MACE-MPA-0 (machine-learned potential) gives Cr5Ge3C (space group P63/mcm) an energy of formation of -0.1 eV/atom.

DFT-LDA gives HgB2C8N8 (space group #164) an energy of formation of 0.4 eV/atom.